DFT results

crystal, system, theory, remark, result
chlorine interstitial in low-density a-InGaZnO4 with a density of 5.53 g cm⁻³, "at a site where it rests at charge -1 as a chloride ion, with Cl bonded to In at 2.55 Å, In at 2.71 Å, Fermi level at the conduction band minimum, against ½Cl2", HISS, a learned potential made the glass; not checked against measurements; one site in one model, formation energy in charge state -1 -1.67 eV
a-SiO2 with an OH site density of 4.1 sites/nm², "reaction O-H* + Hf(NMe2)4 → O-Hf(NMe2)3* + HNMe2 (Hf(NMe2)4 = tetrakis(dimethylamido)hafnium) at a full inhibitor layer of bis(dimethylamino)dimethylsilane (bound by SiMe2(NMe2)2 + H* → SiC4H12N* + C2H7N; 2.1 per nm²), less one molecule per cell,, 1.45 nm² cell, gas at 10 Pa", transition-state theory on ωB97M-V//r2SCAN+rVV10, "not checked against measurements; from a constrained structure, not a true saddle; one patch of a glass that a learned potential made; the reference layer relaxed to a lower form; the slab has a lower form; with estimated vibrations", "log10(r_net / s⁻¹) per site at 150 °C, competing reactions neglected 2.4; log10(r_net / s⁻¹) per site at 250 °C, competing reactions neglected 0.9; log10(r_net / s⁻¹) per site at 350 °C, competing reactions neglected -0.1"